Computed values

The etch step (*O)SiF3 + HCl(g) → *OH + SiClF3(g) (HCl breaking the last Si-O back bond; once the site has reacted with 2 HF) on amorphous SiO₂ with a surface OH concentration of 4.1 × 10¹⁴ cm⁻² (four-coordinate silicon site, initial bond distances 1.56, 1.57 and 1.57 Å to fluorine and 1.60 Å to oxygen, 1.45 nm² cell) was studied in RPBE//r2SCAN+rVV10 (remark: r2SCAN+rVV10 missed its lab check on barriers; one patch of a glass that a learned potential made; one site of one small amorphous model; the surface is metastable, as it has a lower form), where its activation energy from the adsorbed state equals 1.31 eV, its energy of the transition state relative to the isolated reactants equals 1.27 eV and its barrier for the reverse step, starting from the adsorbed products equals 1.14 eV. The reaction GeCl2(g) → GeCl2* (addition to dangling bonds; the Ge atom bridges the two sites) at the two atoms of the upper terrace's last dimer (bare Si and bare Si) on Si(001)-(2×1) with SB steps having rebonded edges and H passivation away from the reaction site (A = 4.73 nm² per surface cell) was studied in RPBE//r2SCAN+rVV10 (remark: r2SCAN+rVV10 missed its lab check on barriers; a lower path may exist), where its activation energy from the adsorbed state equals 0.12 eV, its apparent activation energy (TS relative to the separated reactants) equals -0.45 eV and its ΔE‡_rev equals 0.69 eV.